DFT results

Zn2InGaAl2O8 in Pm
functional: DFT-PBE
Zn-site bond length averaged over the 4 nearest neighbours: 1.990 Å

Zn2Al3InSe8 in C2
functional: DFT-PBEsol
Zn-site bond length averaged over the 4 nearest neighbours: 2.463 Å

ZnMnTe2 in Cm
functional: DFT-PBEsol
Zn-site bond length averaged over the 4 nearest neighbours: 2.629 Å

MgZn5S3Se3 in Pm
functional: DFT-PBEsol
Zn-site bond length averaged over the 4 nearest neighbours: 2.388 Å

PbZn5S3Se3 in Cm
functional: DFT (r2SCAN)
Zn-site bond length averaged over the 4 nearest neighbours: 2.427 Å

Zn3GeO4 in Cm
functional: rev-vdW-DF2
Zn-site bond length averaged over the 4 nearest neighbours: 2.057 Å

PbZn2SeTe2 in Cm
functional: DFT (r2SCAN)
Zn-site bond length averaged over the 4 nearest neighbours: 2.627 Å

CdZnGe2O4 in Cm
functional: rev-vdW-DF2
Zn-site bond length averaged over the 4 nearest neighbours: 2.172 Å

CdZnSSe in Cm
functional: DFT-PBEsol
Zn-site bond length averaged over the 4 nearest neighbours: 2.431 Å